DFT results

Compound	Symmetry	Functional	Remark	Result
CaY2Si2S8	Cc	DFT-r2SCAN	-	elastic modulus c46 3.1 GPa
Ag3SbS4	I-42m	DFT-r2SCAN	-	elastic modulus c11 62.5 GPa; elastic modulus c12 49.5 GPa; elastic modulus c13 49.1 GPa; elastic modulus c33 63.8 GPa; elastic modulus c44 15.9 GPa; elastic modulus c66 18.8 GPa
ScMg₂Au₄Al	#166	DFT-r2SCAN	-	elastic modulus c11 173 GPa; elastic modulus c12 77.8 GPa; elastic modulus c13 78.5 GPa; elastic modulus c33 152 GPa; elastic modulus c44 29.5 GPa; elastic modulus c14 -9.2 GPa
BaPtO₃	#12	DFT-r2SCAN	-	elastic modulus c44 10.0 GPa; elastic modulus c55 32.4 GPa; elastic modulus c66 32.0 GPa; elastic modulus c15 18.1 GPa; elastic modulus c25 5.6 GPa; elastic modulus c35 -14.9 GPa
Co2PdSe4	Fd-3m	DFT-r2SCAN	-	elastic modulus c11 132 GPa; elastic modulus c12 95.4 GPa; elastic modulus c44 36.1 GPa
LaAu₂GaAl	#129	DFT-r2SCAN	-	elastic modulus c11 156 GPa; elastic modulus c12 54.5 GPa; elastic modulus c13 86.6 GPa; elastic modulus c33 141 GPa; elastic modulus c44 42.3 GPa; elastic modulus c66 27.8 GPa
Nb₂FeSi₂	#71	DFT-r2SCAN	-	elastic modulus c11 287 GPa; elastic modulus c12 141 GPa; elastic modulus c13 129 GPa; elastic modulus c22 321 GPa; elastic modulus c23 130 GPa; elastic modulus c33 401 GPa
La6Bi2Te3Se	C2/m	r²SCAN+rVV10	-	elastic modulus c44 65.5 GPa; elastic modulus c55 24.6 GPa; elastic modulus c66 19.7 GPa; elastic modulus c15 20.6 GPa; elastic modulus c25 -10.8 GPa; elastic modulus c35 -8.8 GPa
SrY₃S₄	#65	DFT-r2SCAN	-	elastic modulus c44 35.2 GPa; elastic modulus c55 93.2 GPa; elastic modulus c66 35.4 GPa
SrAgAl₃	#63	DFT-r2SCAN	-	elastic modulus c44 38.1 GPa; elastic modulus c55 51.3 GPa; elastic modulus c66 42.8 GPa
TaAs₂	#12	DFT-r2SCAN	-	elastic modulus c44 131 GPa; elastic modulus c55 101 GPa; elastic modulus c66 91.2 GPa; elastic modulus c15 -0.3 GPa; elastic modulus c25 17.0 GPa; elastic modulus c35 -5.4 GPa
La₃RhGa	#12	DFT-r2SCAN	-	elastic modulus c11 64.6 GPa; elastic modulus c12 25.6 GPa; elastic modulus c13 37.6 GPa; elastic modulus c22 89.3 GPa; elastic modulus c23 32.4 GPa; elastic modulus c33 59.6 GPa
Sr₄NTe₂	#139	r²SCAN+rVV10	-	elastic modulus c11 69.7 GPa; elastic modulus c12 14.1 GPa; elastic modulus c13 23.7 GPa; elastic modulus c33 91.3 GPa; elastic modulus c44 9.8 GPa; elastic modulus c66 21.2 GPa
CdBeSe₂	#8	DFT-r2SCAN	-	elastic modulus c11 112 GPa; elastic modulus c12 30.1 GPa; elastic modulus c13 45.8 GPa; elastic modulus c22 98.5 GPa; elastic modulus c23 46.3 GPa; elastic modulus c33 112 GPa
Rb₃N₂F₉	#150	r²SCAN+rVV10	-	elastic modulus c11 12.5 GPa; elastic modulus c12 9.2 GPa; elastic modulus c13 2.2 GPa; elastic modulus c33 19.7 GPa; elastic modulus c44 2.4 GPa; elastic modulus c14 -0.2 GPa
Ge2B2O5	P1	DFT-r2SCAN	-	elastic modulus c44 44.8 GPa; elastic modulus c55 49.9 GPa; elastic modulus c66 17.2 GPa; elastic modulus c14 -2.7 GPa; elastic modulus c15 7.3 GPa; elastic modulus c16 2.6 GPa
Fe₂CoRh	#123	DFT-r2SCAN	-	elastic modulus c11 276 GPa; elastic modulus c12 165 GPa; elastic modulus c13 164 GPa; elastic modulus c33 288 GPa; elastic modulus c44 132 GPa; elastic modulus c66 129 GPa
K2Be(SeO4)2·2H2O	P21/c	DFT-r2SCAN	-	elastic modulus c11 43.4 GPa; elastic modulus c12 21.5 GPa; elastic modulus c13 8.5 GPa; elastic modulus c22 52.6 GPa; elastic modulus c23 12.0 GPa; elastic modulus c33 58.6 GPa
Mn4ZnInC2	P-6m2	DFT-r2SCAN	-	elastic modulus c11 280 GPa; elastic modulus c12 80.9 GPa; elastic modulus c13 71.5 GPa; elastic modulus c33 254 GPa; elastic modulus c44 89.4 GPa
C4H9Cl3Sn	P21/m	r²SCAN+rVV10	elastically unstable	elastic modulus c11 15.1 GPa; elastic modulus c12 6.5 GPa; elastic modulus c13 6.0 GPa; elastic modulus c22 11.6 GPa; elastic modulus c23 8.4 GPa; elastic modulus c33 21.3 GPa
PbPd(IO₃)₄	#1	DFT-r2SCAN	-	elastic modulus c44 25.4 GPa; elastic modulus c55 14.3 GPa; elastic modulus c66 10.9 GPa; elastic modulus c14 3.0 GPa; elastic modulus c15 3.1 GPa; elastic modulus c16 -0.2 GPa
Sc₂Pt₄AlGe	#38	DFT-r2SCAN	-	elastic modulus c11 348 GPa; elastic modulus c12 131 GPa; elastic modulus c13 106 GPa; elastic modulus c22 198 GPa; elastic modulus c23 150 GPa; elastic modulus c33 205 GPa
Ba₂HfF₈	#8	DFT-r2SCAN	-	elastic modulus c44 37.8 GPa; elastic modulus c55 34.0 GPa; elastic modulus c66 43.4 GPa; elastic modulus c15 -5.1 GPa; elastic modulus c25 -3.6 GPa; elastic modulus c35 -10.5 GPa
IrGe2	Pnnm	DFT-r2SCAN	-	elastic modulus c44 46.0 GPa; elastic modulus c55 120 GPa; elastic modulus c66 91.4 GPa
Ca3ZnO4	Pmn21	DFT-r2SCAN	-	elastic modulus c44 57.0 GPa; elastic modulus c55 57.8 GPa; elastic modulus c66 11.5 GPa
Y3Pt2Si2	Cmcm	DFT-r2SCAN	-	elastic modulus c44 72.3 GPa; elastic modulus c55 78.3 GPa; elastic modulus c66 53.8 GPa
Zr₅GaBi₃	#193	DFT-r2SCAN	-	elastic modulus c11 199 GPa; elastic modulus c12 71.0 GPa; elastic modulus c13 55.1 GPa; elastic modulus c33 215 GPa; elastic modulus c44 56.8 GPa
CoCr₂SeS₃	#44	DFT-r2SCAN	-	elastic modulus c11 151 GPa; elastic modulus c12 47.4 GPa; elastic modulus c13 63.5 GPa; elastic modulus c22 153 GPa; elastic modulus c23 65.3 GPa; elastic modulus c33 133 GPa
TiPt₇Ge₂	#139	DFT-r2SCAN	-	elastic modulus c11 302 GPa; elastic modulus c12 188 GPa; elastic modulus c13 180 GPa; elastic modulus c33 248 GPa; elastic modulus c44 79.1 GPa; elastic modulus c66 126 GPa
FeNiP	#189	DFT-r2SCAN	-	elastic modulus c11 283 GPa; elastic modulus c12 128 GPa; elastic modulus c13 119 GPa; elastic modulus c33 238 GPa; elastic modulus c44 84.0 GPa
colusite Cu₁₃Ge₃WS₁₆	-	DFT-r2SCAN	-	elastic modulus c11 111 GPa; elastic modulus c12 64.1 GPa; elastic modulus c44 46.6 GPa
NiRhAs₆	#12	DFT-r2SCAN	-	elastic modulus c11 202 GPa; elastic modulus c12 61.2 GPa; elastic modulus c13 75.2 GPa; elastic modulus c22 214 GPa; elastic modulus c23 67.2 GPa; elastic modulus c33 203 GPa